| compound | symmetry | theory | result |
|---|---|---|---|
| CdP2 | P21/c | r2SCAN | elastic constant (C11) 100 GPa; elastic constant (C12) 50.1 GPa; elastic constant (C13) 45.1 GPa; elastic constant (C22) 94.0 GPa; elastic constant (C23) 25.8 GPa; elastic constant (C33) 106 GPa |
| HoNi10Si2 | P4/nmm | r2SCAN | elastic constant (C11) 314 GPa; elastic constant (C12) 102 GPa; elastic constant (C13) 137 GPa; elastic constant (C33) 326 GPa; elastic constant (C44) 72.8 GPa; elastic constant (C66) 83.2 GPa |
| LaO | I-43m | r2SCAN+rVV10 | elastic constant (C11) 95.5 GPa; elastic constant (C12) 68.5 GPa; elastic constant (C44) 36.4 GPa |
| RbDy2CuSe4 | Cmcm | r2SCAN+rVV10 | elastic constant (C11) 108 GPa; elastic constant (C12) 35.6 GPa; elastic constant (C13) 25.9 GPa; elastic constant (C22) 77.3 GPa; elastic constant (C23) 37.9 GPa; elastic constant (C33) 95.2 GPa |